Simulation summary

| Crystal | Symmetry | Method | Remark | Result |
|---|---|---|---|---|
| IrRhAl4 | C2/m | MACE-MPA-0 (machine-learned potential) | - | lowest optical phonon frequency at Γ (imaginary shown as negative) 65.92 cm^-1 |
| ZnSnSbP | Cc | PET-OMAD-S (machine-learned potential) | - | E_f -0.08 eV per atom |
| IO2F | Cc | r²SCAN+D3(BJ) | doubtful: it relaxed to a cell whose proportions differ from the given one's by over 8% | E_f -0.76 eV per atom |
| Sr2MgAlIn2 | Cm | HSE06 | - | calculated bandgap 0.00 eV |